{"formula": "Ti10CuSb5", "sg": "C2, No. 5", "case": "point defect V_{Sb}⁰ (next to 10 Ti), 32-atom cell", "xc": "DFT-LDA", "electronic density of states near the Fermi level (within about 0.4 eV) [states/eV per atom]": 1.090}
{"formula": "Zr2TiSi2", "sg": "P4/mbm, No. 127", "case": "vanadium on the titanium site, 1 in 6", "xc": "HSEsol", "electronic density of states near the Fermi level (within about 0.4 eV) [states/eV per atom]": 0.610}
{"formula": "(010) Sc2AgGa2 surface", "sg": "C2/m, No. 12", "case": "8.5 Å film", "xc": "r2SCAN+SOC", "electronic density of states near the Fermi level (within about 0.2 eV) [states/eV per atom]": 0.789}
{"formula": "beta-MoSi2", "case": "point defect Fe_{Mo}, 1 in 9", "xc": "r2SCAN meta-GGA", "net spin magnetisation per cell [Bohr magnetons]": 2, "highest spin moment of any atom [Bohr magnetons]": 2.051}
{"formula": "(100) GdCuOSe surface", "sg": "P4/nmm, No. 129", "case": "3.9 Å film", "xc": "DFT (PBEsol)", "E_vac − E_CBM [eV]": 3.6}
{"formula": "(100) V2AgO6 surface", "sg": "P-1, No. 2", "case": "6.9 Å film", "xc": "HISS", "remark": "doubtful", "VBM depth below vacuum [eV]": 8.4}
{"formula": "SrCa5Pt3Li3", "sg": "Cm", "xc": "r2SCAN meta-GGA", "electronic density of states near the Fermi level (within about 0.4 eV) [states/eV per atom]": 0.522, "ΔH_mix relative to Sr2PtLi (R3m) and Ca2PtLi (R3m) [meV atom⁻¹]": 0.848}
{"formula": "montebrasite (LiHAlPO5)", "case": "point defect V_{Al}⁰ (site 2 of 2), 36-atom cell", "xc": "r2SCAN meta-GGA", "remark": "doubtful: differences from other cells or methods may come from unequal k-meshes, smearings or other settings", "highest spin moment of any atom [Bohr magnetons]": 0.402}